* bare Co(0001) surface, band of the Mo-Cl stretch of Cl bonded to Co and Mo (mixed with the symmetric Co-O stretch of O bonded to two Co and Mo; 2 modes per cell) at the reacting site after the step MoO2Cl2 → MoOCl2* + O*, 0.8 nm² cell: r2SCAN+rVV10 (remark: such values missed their lab check in r2SCAN+rVV10; the product may have lower forms) harmonic band position averaged over modes with intensities as weights 322 1/cm
* aqueous H2O2 + HCl oxidation of the Ge–H bond of GeH3-H, 3 further explicit waters, etchant at 1 mol/L, its parts already together, one-step oxidation: DLPNO-CCSD(T)/CBS//B3LYP-D4 plus ωB97M-V/SMD solvation (remark: this method missed its lab check; the change with temperature is unreliable; B3LYP-D4 and ωB97M-V disagree, so the saddle may be misplaced; ωB97M-V's barriers for Ge and SiGe are far above those from measured etch rates) lg(k/s⁻¹) per bond from Eyring theory at 80 °C and c(preassociated etchant) = 1 mol/L -6.0
* magnesium oxide MgO, (Ga(Mg)–Ga(Mg)) defect complex, charge -1, spin 1/2, about C2h symmetry, nucleus: O with 5 Mg at 2.07 to 2.14 Å and 1 Ga at 2.16 Å, 2.16 Å from the atom with the most spin, mean of 2 alike: hybrid DFT (HSE06) (remark: this charge is never the stable one) principal component of A(¹⁷O) with the smallest absolute value -43.6 MHz, intermediate-magnitude principal value of the ¹⁷O hyperfine tensor -43.6 MHz, ¹⁷O HFC principal value A_ii (greatest in magnitude) -62.0 MHz, core contribution to the ¹⁷O Fermi contact term 4.15 MHz
* reactant complex of the gas-phase abstraction Pt(MeCp)(CH3)3 + Br → Pt(MeCp)(CH2)(CH3)2 + HBr, doublet: ωB97X-D3(BJ) entropy difference ΔS vs. free reactants (298 K, 1 bar) -110.3 J/(mol K), r(Pt–Br) for the extra bond linking the two reactants 2.52 Å, MBO of the extra Pt–Br bond between the two reactants 0.65, Hirshfeld fragment charge (first reactant) 0.40 e, α minus β electron population on the first reactant's atoms 1.00
* gas-phase electron-impact dissociative ionization Fe(CO)4(N2) + e⁻ → N2⁺ + Fe(CO)4 + 2e⁻: r2SCAN-D4//ωB97X-D3(BJ) (remark: the double hybrid and the other functionals disagree; a ground state's spin is unsure) thermochemical reaction threshold ΔE(0 K) 16.27 eV
* amorphous indium gallium zinc oxide with an atomic ratio of In:Ga:Zn = 1:3:6, O atom (neighbours Zn at 1.90 Å (which has 4 O), Zn at 1.97 Å (4 O), In at 2.11 Å (6 O)), defect-free, quenched sample 8: DFT (r2SCAN) (remark: not checked against measurements; a learned potential made the glass) initial-state O 1s core-level binding energy shift relative to the O average in the defect-free film -0.87 eV
* titanium aluminum carbide Ti2AlC in P63/mmc, hexagonal, Ca(Ti) defect: PBEsol on r2SCAN geometries (remark: not checked against measurements) heat of solution of calcium (references: bulk Ca and bulk Ti) 3.29 eV
* IrSi in Pnma, dissolved Ag, rich limits set by the pure elements or spontaneous vacancies, ignoring other compounds: optB86b-vdW on r2SCAN geometries (remark: the same calculation in r2SCAN missed its lab check; this route is in doubt) equilibrium E_a for Ir-vacancy-assisted diffusion from the ground-state site, Ir-rich 4.54 eV, equilibrium activation energy Q for diffusion via Ir vacancies in the Si-rich limit, measured from its lowest-energy site 3.25 eV
* reactant complex of the gas-phase ligand exchange Ti(N(CH3)2)3Cp + AlCl3 → Ti(N(CH3)2)2CpCl + Al(N(CH3)2)Cl2, singlet: PBE0-D3(BJ)//ωB97X-D3(BJ) (remark: not checked against measurements) 298 K enthalpy referenced to the isolated reactants -175.6 kJ/mol
* gaseous Al(NCO)2, name: bis(isocyanato)aluminium: G0W0@ωB97X-D3(BJ)//ωB97X-D3(BJ) (remark: not checked against measurements) binding energy of occupied level 7 counted down from the HOMO, degenerate levels counted once 17.4 eV, binding energy of occupied level 8 counted down from the HOMO, degenerate levels counted once 18.0 eV, binding energy of occupied level 9 counted down from the HOMO, degenerate levels counted once 18.1 eV, binding energy of occupied level 10 counted down from the HOMO, degenerate levels counted once 19.1 eV, binding energy of occupied level 11 counted down from the HOMO, degenerate levels counted once 28.9 eV, binding energy of occupied level 12 counted down from the HOMO, degenerate levels counted once 34.1 eV
* H abstraction from BH3* forming BH2* and H* on Rh(211) functionalized with 1.7 acac per nm², 1.78 nm² cell, acac: acetylacetonate: harmonic transition-state theory on RPBE//rev-vdW-DF2 (remark: an adsorbed state may be short-lived) log10 k_b (s⁻¹ per site, unit coverages) at 300 °C 8.0
* formation of GeH3SiCl3 from SiHCl3 and GeH2 via gas-phase insertion: ωB97M-V//ωB97X-D3(BJ) enthalpy of reaction at 298 K -168.1 kJ/mol, reaction Gibbs energy Δ_rG at 100 °C and 1 bar -111.1 kJ/mol, reaction Gibbs energy Δ_rG at 200 °C and 1 bar -95.3 kJ/mol, reaction Gibbs energy Δ_rG at 300 °C and 1 bar -79.7 kJ/mol, reaction Gibbs energy Δ_rG at 400 °C and 1 bar -64.1 kJ/mol